Simulation summary

amorphous InGaZnO4 (cooled at 270 K/ps), O atom (bonded to 2 In, 1 Ga and 1 Zn at 1.93 to 2.28 Å), defect-free, quenched sample 8
functional: HSE06 on r²SCAN geometries
remark: such values missed their lab check; a learned potential made the glass
NQCC C_Q for ¹⁷O: 5.32 MHz